Simulation summary

InAs (space group F-43m), 30° Shockley partial, Burgers vector 1/6⟨112⟩, line along ⟨110⟩, glide plane (111), core structure: glide set, with its core atoms paired along the line, dipole array with cores 21 Å apart / r²SCAN (remark: not checked against measurements) / prelogarithmic factor Kb²/4π 0.094 eV/Å / volume change per unit dislocation length, As/In core average 1.6 Å³/Å
cadmium(II) telluride (space group F-43m), vacancy-type Frank partial dislocation, Burgers vector 1/3⟨111⟩, line along ⟨110⟩, fault plane (111), lowest core structure found, dipole array with cores 22 Å apart / r²SCAN (remark: not checked against measurements) / prelogarithmic factor Kb²/4π 0.161 eV/Å / volume change per unit dislocation length, Cd/Te core average 1.8 Å³/Å
boron monoarsenide (space group F-43m), vacancy-type Frank partial dislocation, Burgers vector 1/3⟨111⟩, line along ⟨110⟩, fault plane (111), lowest core structure found, dipole array with cores 14 Å apart / r²SCAN (remark: not checked against measurements) / prelogarithmic factor Kb²/4π 0.612 eV/Å / volume change per unit dislocation length, As/B core average 3.6 Å³/Å
aluminium (space group Fm-3m), 1/2⟨110⟩ dislocation of edge character, Burgers vector 1/2⟨110⟩, line along ⟨112⟩, glide plane (111), dipole array with cores 25 Å apart / PBEsol (remark: not checked against measurements; the shear moduli aren't converged) / prelogarithmic factor Kb²/4π 0.194 eV/Å
zinc telluride (space group F-43m), undissociated 60° dislocation, Burgers vector 1/2⟨110⟩, line along ⟨110⟩, glide plane (111), core structure: glide set, with a 5/7 ring and a single period, dipole array with cores 21 Å apart / r²SCAN (remark: not checked against measurements) / prelogarithmic factor Kb²/4π 0.302 eV/Å / volume change per unit dislocation length, Te/Zn core average 0.8 Å³/Å
carbon (space group Fd-3m), undissociated screw dislocation, Burgers vector 1/2⟨110⟩, line along ⟨110⟩, lowest core structure found, dipole array with cores 10 Å apart / r²SCAN (remark: not checked against measurements) / prelogarithmic factor Kb²/4π 1.703 eV/Å / dislocation formation volume per unit length 2.4 Å³/Å
AlAs (space group F-43m), Frank partial of interstitial type, Burgers vector 1/3⟨111⟩, line along ⟨110⟩, fault plane (111), lowest core structure found, dipole array with cores 19 Å apart / r²SCAN (remark: not checked against measurements) / prelogarithmic factor Kb²/4π 0.333 eV/Å / volume change per unit dislocation length, Al/As core average 1.4 Å³/Å
zinc monosulfide (space group F-43m), 90-degree Shockley partial, Burgers vector 1/6⟨112⟩, line along ⟨110⟩, glide plane (111), lowest core structure found, dipole array with cores 18 Å apart / r²SCAN (remark: not checked against measurements) / prelogarithmic factor Kb²/4π 0.125 eV/Å / volume change per unit dislocation length, S/Zn core average 1.5 Å³/Å